Simulation summary

PCl3 on a (2×2)-O overlayer at fcc hollows on Ir(111), θ_O = 1/4 ML, coverage 0.98 per nm², intact by rev-vdW-DF2 (remark: not checked against measurements; at best metastable, as a reacted form is lower in r2SCAN+rVV10) -> ΔE_ads (negative means binding) -1.89 eV
RuCpEt(CO)2 adsorbed on hydroxylated α-Al2O3(0001), with 15.3 bridging OH per nm², coverage 0.73 per nm², intact by ωB97M-V//r2SCAN+rVV10 (remark: not checked against measurements) -> ΔE_ads (negative means binding) -0.90 eV